Computed values

Within PBE+D3, a 2D form of Sn₂S₃Se [Cm] (N = 3 layers) (remark: doubtful) is found to have a conduction-band effective mass of 0.36 m_0.
Bi substituting for Nb in HfNbCN [R3m] (1 in 7) was studied in PBEsol, where its ΔE_sub equals 6.4 eV.
Si on the P site (site 1 of 2) in NbP [Imm2] (doped at 1 in 18, biaxially strained by -3% in the (100) plane) was studied in PBE, where its ΔE_sub equals 1.6 eV.
Within optB88-vdW, the (11-20) surface of WC-type NbN [P-6m2] (10.2 Å film) is found to have a D(E) averaged from about 0.2 eV below to about 0.2 eV above EF of 0.454 states/eV per atom.
Sb on the Si site (site 1 of 2) in GeSi₃O₈ [Cmmm] (1/6 substitution) was studied in PBEsol, where its a-axis length equals 6.211 Å, its unit-cell edge length b equals 6.133 Å, its length of lattice vector c equals 5.636 Å, its avg. dopant–NN distance (6 neighbors) equals 2.044 Å and its ΔV/V (per-atom volumes) equals 8.682 %.
Mo₃WSe₂Te₆ [Pmm2] was studied in rev-vdW-DF2, where its formation enthalpy equals -0.3 eV per atom.
N substituting for C in rock-salt VC [Fm-3m] (1 in 16) was studied in LDA, where its ΔE_sub equals -1.9 eV.
Within PBE+D3(BJ), AlNbAs₂Br₂ [Pm] is found to have a wavenumber of the lowest-lying optical phonon at the Brillouin zone centre (negative if imaginary) of 47.87 cm-1.
Within PBE, marcasite FeTe₂ (001) (film 7.8 angstroms in thickness) (remark: doubtful) is found to have a D(E) averaged from about 0.2 eV below to about 0.2 eV above EF of 0.912 states/eV per atom.
Within LDA, a neutral Al vacancy (site 4 of 4) in Ga₄Al₄P₃As₅ [Pm] (supercell size: 32 atoms) (remark: doubtful: the moment doesn't fit the electron count, so bands are partly filled on this k-mesh) is found to have a net spin magnetization integrated over the cell of 0.670 μ_B and a maximum local spin moment of 0.240 μ_B.
A neutral N vacancy in rocksalt HfN (32-atom cell, Hf-rich growth conditions) was studied in PBEsol (remark: doubtful: it includes the strain energy of another functional's geometry), where its energy of formation equals -0.3 eV.
Within MACE-MPA-0 (machine-learned potential), AgAuIn₂O₄ [P6̄m2] is found to have a G_VRH of 33.65 GPa, an E_VRH of 90.98 GPa, an elastic modulus C11 of 139.0 GPa, an elastic modulus C12 of 59.81 GPa, an elastic modulus C13 of 76.78 GPa and an elastic modulus C33 of 264.1 GPa.
Within PBE+D3(BJ), a 2D form of SnZnSe₂ [R3m] (1-layer-thick film) (remark: doubtful) is found to have an ionization energy of 5.3 eV.
O on the N site (site 1 of 2) in B₃N₂P [P3m1] (12.5% O substitution) was studied in PBEsol, where its a-axis length equals 2.786 Å, its length of lattice vector c equals 7.013 Å, its avg. dopant–NN distance (4 neighbors) equals 1.950 Å and its ΔV/V (per-atom volumes) equals 2.730 %.
A 2D form of Ge₂NI [Pmn2₁] (N = 2 layers) was studied in HSE06@PBE, where its computed energy band gap equals 1.3 eV.
A neutral interstitial F atom in Ga₃AlN₄ [P3m1] (32-atom cell, chemical potentials of the pure elements) was studied in PBE+D3(BJ) (remark: doubtful: it includes the strain energy of another functional's geometry), where its energy of formation equals 0.1 eV.